crystal & symmetry & functional & result \\
\hline
MgRh6As4 & P-6m2 & r2SCAN meta-GGA & density 9.38 g/cm³; energy above competing phases 26 meV/atom; cohesive energy 4.73 eV/atom; states at Fermi level 0.45 per eV per atom \\
orthorhombic AlErB4 & Cmmm & r2SCAN meta-GGA & density 6.59 g/cm³; energy above competing phases -8 meV/atom; states at Fermi level 0.11 per eV per atom \\
orthorhombic Ti2ZrGe & Cmcm & r2SCAN meta-GGA & density 5.97 g/cm³; energy above competing phases 3 meV/atom; cohesive energy 5.35 eV/atom; states at Fermi level 0.69 per eV per atom \\
tetragonal WOSe2 & P4/nbm & r2SCAN+rVV10 & density 5.36 g/cm³; energy above competing phases 345 meV/atom; cohesive energy 4.90 eV/atom \\